Calculated properties

zinc-blende cadmium sulfide in F-43m, molybdenum dopant on a cadmium site
functional: DD-RSH-CAM
distance from the Mo atom to its nearest neighbour, S (charge +2): 2.30 Å
displacement of the Mo atom from the lattice site (charge +2): 0.04 Å
distance from the Mo atom to its nearest neighbour, S (charge +1): 2.39 Å
displacement of the Mo atom from the lattice site (charge +1): 0.09 Å
distance from the Mo atom to its nearest neighbour, S (charge 0): 2.47 Å
displacement of the Mo atom from the lattice site (charge 0): 0.04 Å

1T-hafnium disulfide in P-3m1, molybdenum at an interstitial site
functional: HSE06
distance from the Mo atom to its nearest neighbour, S (charge +3): 2.49 Å
distance from the Mo atom to its nearest neighbour, S (charge +2): 2.51 Å
distance from the Mo atom to its nearest neighbour, S (charge +1): 2.50 Å